β-Si3N4(0001) at surface densities of 6.0 Cl nm⁻² and 6.0 NH nm⁻², etch step (*N)2(*NH)SiCl + HCl(g) → (*N)(*NH)SiCl2 + *NH (HCl breaking the Si-N back bond (to *N)), 1.50 nm² surface cell by HSE06-D3(BJ)//r2SCAN+rVV10 (remark: r2SCAN+rVV10 missed its lab check on barriers; a higher saddle may lie on the way; the product is barely a minimum; the saddle covers only a later part of the step; the saddle covers only part of the step; the saddle may be that of another motion) => E_a (reverse) 0.01 eV
fluorinated wurtzite ZnO(10-10) with 11.9 F/nm², ligand transfer F* + B(OCH3)3 → OCH3* + BF(OCH3)2, which hands OCH3 to a top Zn atom (originally bonded to 4 F and 1 O), 1.34 nm² surface cell by ωB97M-V//r2SCAN+rVV10 (remark: r2SCAN+rVV10 missed its lab check on barriers; a higher saddle may lie on the way; a lower path may exist; the saddle covers only part of the step; the surface is metastable, as it has a lower form) => reverse activation energy from the adsorbed products 0.01 eV
Si0.5Ge0.5(100)-(2×1), with one Cl on each dimer atom, etch step (*Ge)SiCl3 + Cl(g) → *Ge• + SiCl4(g) (Cl• breaking the last Si-Ge back bond, from the Si side; once the site has reacted with 2 Cl2), at a site where one Si atom starts bonded to Cl at 2.07, Cl at 2.07, Cl at 2.09, Cl at 2.68, Ge at 2.55 Å, 1.22 nm² cell by HSE06-D3(BJ)//r2SCAN+rVV10 with a ωB97M-V cluster correction (remark: r2SCAN+rVV10 missed its lab check on barriers; includes the strain of a crowded layer; one random arrangement of the alloy; other bonds change too; semilocal DFT tends to lower or remove radicals' barriers) => reverse activation energy from the adsorbed products 5.10 eV
clean GaAs(111)A-2×2, reaction GaCl3(g) → GaCl2* + Cl* (dissociative adsorption; GaCl2 goes to the As atom and Cl to the Ga atom) at two bonded surface atoms (bare Ga and bare As), 1.66 nm² cell by ωB97M-V//r2SCAN+rVV10 (remark: r2SCAN+rVV10 missed its lab check on barriers; other bonds change too) => energy barrier of the reverse step 0.74 eV
Si(100)-(2×1) surface with every surface dimer terminated by one F per atom, etch step (*Si)SiF3 → *SiF + SiF2(g) (SiF2 leaving; once the site has reacted with 2 F2; Ge in place of one of the site's Si neighbours), 1.18 nm² surface cell by rev-vdW-DF2//r2SCAN+rVV10 (remark: r2SCAN+rVV10 missed its lab check on barriers) => reverse activation energy from the adsorbed products 0.15 eV
Ge_db (back-bonded to three O) near the interface of a nitrided GeO2 film on a Ge(001) substrate, 5.1 Å into the amorphous GeO2 from interface 1, total charge 0, reaction: Ge• + H2O → Ge-OH + H by LC-ωPBE (remark: one path at one site in one model; the released atom ends up bonded, not free; an end point may not be fully relaxed; more than one step, with one saddle converged; the path dips below its end; not checked against measurements) => E_TS − E_FS 1.72 eV
anatase TiO2(001) with a terminal hydroxyl coverage of 4.7 OH/nm², reaction OH* + AcOH → OAc* + H2O (surface group's replacement), 1.28 nm² surface cell by ωB97M-V//r2SCAN+rVV10 (remark: not checked against measurements; a higher saddle may lie on the way; the saddle covers only a later part of the step; the saddle covers only part of the step) => reverse activation energy from the adsorbed products 0.06 eV
bare IrO2(110), etch step *OH + *OH → *O + H2O(g) (H2O forming from OH and a neighbouring OH; once the site has reacted with 2 HF), 1.20 nm² cell by r2SCAN+rVV10 (remark: not checked against measurements; other bonds change too; the initial surface may have a lower form) => reverse activation energy from the adsorbed products 1.46 eV